| compound | symmetry | case | measured | functional | remark | computed bandgap [eV] |
|---|---|---|---|---|---|---|
| TiFe₂Al | P4/mmm | (100) in-plane biaxial strain of -0.75% | - | DFT-HSE06 | - | 0.00 |
| HfNI | P4/nmm | on the lattice of UNI | - | optB88-vdW+U | - | 1.91 |
| Rb₂CuAuCl₂Br₄ | I4/mmm | under 1 GPa pressure | - | evGW0@PBEsol | - | 0.90 |
| RbNa₅As₂ | Immm | (010) in-plane biaxial strain of +0.5% | - | PBE0 | - | 0.89 |
| CdHgSeTe | Pmm2 | (010) in-plane biaxial strain of +1% | - | vdW-DF2 | - | 0.00 |
| LaAgO | P4/nmm | - | - | mBEEF | - | 0.00 |
| MgHg₃S₄ | R3m | +2.4% biaxial (0001) strain at constant perpendicular cell length | - | r2SCAN+D4 | - | 0.27 |
| GeHfO₃ | P4mm | - | - | DFT-HSE06 | - | 2.36 |
| RaCrS₂ | P4/nmm | (001) in-plane biaxial strain of +1.5% | - | DFT-HSE06 | doubtful | 0.83 |
| MnCo₂ | Fd3̄m | at the lattice parameters of TiCo₂ | - | PBEsol+DMFT | - | 0.00 |
| montroydite (mercury(II) oxide) | Pnma | uniaxial strain ε = -1.6% along [010] | unstrained HgO (Pnma): band gap = 2.2 eV | DD-r2SCANH | - | 2.33 |
| NaNCO | Pm | - | - | evGW0@r2SCAN | - | 8.48 |